Pd2Pt2Cu (space group R-3m) | DFT-r2SCAN | imaginary part of the interband dielectric function at 3 eV 10 | imaginary part of the interband dielectric function at 5 eV 4.5
Ba1 Zn1 (space group Pm-3m) | DFT-r2SCAN | imaginary part of the interband dielectric function at 3 eV 3.3 | imaginary part of the interband dielectric function at 5 eV 2.8
Ag4 Ho3 Sn4 (space group Immm) | DFT-r2SCAN | imaginary part of the interband dielectric function at 0.5 eV 36 | imaginary part of the interband dielectric function at 0.75 eV 21 | imaginary part of the interband dielectric function at 1 eV 16 | imaginary part of the interband dielectric function at 1.25 eV 16 | imaginary part of the interband dielectric function at 1.5 eV 21 | imaginary part of the interband dielectric function at 2 eV 19
ordered Ba0.25Sr0.75Cu (space group P3m1) | r²SCAN+rVV10 | imaginary part of the interband dielectric function at 3 eV 4.8 | imaginary part of the interband dielectric function at 5 eV 2.2